DFT results

As measured, Zn (P63/mmc) has a resistivity of 6 μΩ cm (approximate value). zinc (Zn) [C2/m, #12] was studied in DFT (PBEsol), where its bulk resistivity at room temperature equals 6 μΩ-cm.

PtPdCu2 [Fm-3m] was studied in DFT (PBEsol), where its DOS within ~0.2 eV of E$_{F}$ equals 1.250 states/eV per atom, its average v$_{F}$ equals 2.323 10⁵ m/s, its shear modulus (VRH average) equals 40.07 GPa, its isotropic Young's modulus in the Voigt–Reuss–Hill (VRH) scheme equals 112.9 GPa, its elastic stiffness coefficient c$_{11}$ equals 213.1 GPa and its elastic stiffness coefficient c$_{12}$ equals 202.4 GPa.

Within HSE06 hybrid DFT, As$_{3}$Ba$_{4}$BiInTl$_{3}$ [Cm, #8] is found to have a computed VBM–CBM gap of 1.1 eV.

HgMgO$_{6}$Zn$_{4}$ [C2, #5] was studied in MACE-MPA-0 (machine-learned potential), where its atomic volume equals 11 Å³ per atom.

Within PET-MAD-S 1.6 (machine-learned potential), As$_{2}$GaIn$_{2}$Sb [P$\bar{3}$m1, #164] is found to have a softest optical mode frequency at q = 0 (negative if unstable) of 45.44 cm⁻¹.

Within r2SCAN meta-GGA, Ge$_{2}$Si$_{2}$TiZr [C2/m, #12] is found to have a computed VBM–CBM gap of 0.0 eV.

AsGa$_{2}$In$_{2}$Sb$_{3}$ [R3m, #160] was studied in LAK, where its DOS within ~0.2 eV of E$_{F}$ equals 0.048 states/eV per atom.

W3TiSi8 [P4/mmm] was studied in PET-OMAD-S (machine-learned potential), where its atomic volume equals 13 Å³ per atom.

CsKSe [P4$_{2}$/mmc, #131] was studied in r2SCAN meta-GGA, where its K$_{0}$ equals 15 GPa.

Within PET-MAD-S 1.6 (machine-learned potential), CaCl$_{4}$Rb$_{2}$ [I4/mmm, #139] is found to have an elastic stiffness coefficient c$_{44}$ of 6.91 GPa, a Poisson's ratio (Hill) of 0.284, a longitudinal sound velocity v$_{l}$ (polycrystalline) of 3.679 km/s, a v$_{t}$ (polycrystal) of 2.021 km/s and a Debye temperature from elastic wave velocities of 208.1 K.

Within PET-OMat-S (machine-learned potential), Cd2Hg2ZnSe5 [R3m] (remark: without LO-TO splitting) is found to have a top zone-centre optical mode of 204 cm⁻¹.

Within HSE12s, Ge$_{2}$IrSr [R$\bar{3}$m, #166] (biaxially strained by +2.25% in the (0001) plane, cell otherwise fixed) is found to have a DOS within ~0.2 eV of E$_{F}$ of 0.600 states/eV per atom, an average v$_{F}$ of 4.276 10⁵ m/s, an E(ε) − E(0) of 18.22 meV/atom and an average in-plane stress (tensile positive) of 5.579 GPa.

Within r2SCAN meta-GGA, AlGa$_{3}$N$_{4}$ [I$\bar{4}$2m, #121] is found to have a cell length a of 4.472 Å, a unit cell dimension c of 8.936 Å, a density ρ of 5.430 g cm⁻³, an average nearest-neighbour interatomic distance of 1.912 Å, a smallest first-neighbour distance of aluminum of 1.887 Å and a longest Al–neighbour distance in the first coordination sphere of 1.887 Å.

Within r2SCAN+D3(BJ), WMo3SSe7 [P3m1] (at 1.5 GPa) is found to have a cell length a of 3.267 Å, a unit cell dimension c of 25.36 Å, a density ρ of 7.484 g cm⁻³, an average nearest-neighbour interatomic distance of 2.500 Å, a smallest first-neighbour distance of sulfur of 2.414 Å and a longest S–neighbour distance in the first coordination sphere of 2.414 Å.

MoNb$_{4}$Ta [Cmmm, #65] (under uniaxial strain of +1% in the [100] direction) was studied in HSE06 hybrid DFT, where its DOS within ~0.2 eV of E$_{F}$ equals 0.936 states/eV per atom, its E(ε) − E(0) equals 1.199 meV/atom and its axial stress under uniaxial loading (tensile positive) equals 2.230 GPa.

Bi$_{2}$S$_{6}$Sr [P$\bar{3}$1m, #162] was studied in DFT (PBEsol), where its DOS within ~0.2 eV of E$_{F}$ equals 0.470 states/eV per atom.

Within DFT (PBEsol), KNaRb$_{2}$Se$_{2}$ [P4mm, #99] is found to have a softest optical mode frequency at q = 0 (negative if unstable) of -67.45 cm⁻¹, an E$_{onset}$ (α = 10 μm⁻¹) of 2.753 eV, a reflectance R at λ = 589 nm of 17.50 %, a real refractive index (589 nm) of 2.411, an extinction coefficient k at 589 nm of 0.232 and a real refractive index (193 nm) of 1.239.

Within PET-MAD-S 1.6 (machine-learned potential), Cu$_{2}$GaInO$_{4}$ [P$\bar{6}$m2, #187] is found to have a K$_{0}$ of 150 GPa.

Within rSCAN, AlAsInP [Pmm2, #25] (+3% isotropic strain within the (001) plane) is found to have an E(ε) − E(0) of 13.39 meV/atom and an average in-plane stress (tensile positive) of 2.889 GPa.

Within DFT (PBEsol), Cs3Au2I [Immm] is found to have a Debye temperature from elastic wave velocities of 83.89 K.

Ag$_{2}$As$_{5}$Ge$_{2}$PSi$_{2}$ [P1, #1] was studied in DFT (PBEsol), where its DOS within ~0.4 eV of E$_{F}$ equals 0.194 states/eV per atom, its shear modulus (VRH average) equals 26.16 GPa, its isotropic Young's modulus in the Voigt–Reuss–Hill (VRH) scheme equals 69.79 GPa, its highest zone-center phonon frequency of the computed cell equals 393.0 cm⁻¹, its excess enthalpy over a mechanical mixture of Cm AgGeSiP$_{3}$ and Cm AgGeSiAs$_{3}$ equals 5.269 meV/atom and its Poisson's ratio (Hill) equals 0.334.

YRu2P2 [I4/mmm] was studied in optB88-vdW, where its atomic volume equals 16 Å³ per atom.

D022 niobium trialuminide [I4/mmm, #139] (-1.6% isotropic strain within the (110) plane) was studied in DFT (PBEsol), where its DOS within ~0.2 eV of E$_{F}$ equals 0.157 states/eV per atom, its average v$_{F}$ equals 2.908 10⁵ m/s, its E(ε) − E(0) equals 8.928 meV/atom and its average in-plane stress (tensile positive) equals -5.905 GPa.

Within PET-MAD-S 1.6 (machine-learned potential), InN$_{3}$Sc$_{2}$ [Immm, #71] (-1.6% isotropic strain within the (010) plane) is found to have an atomic volume of 12 Å³ per atom.